DFT results

Pt and Te on each other's sites in mitrofanovite Pt3Te4 (R-3m) (charge: 0) was studied in r²SCAN+rVV10, where its ΔE for site exchange of a nearby atom pair equals 2.60 eV.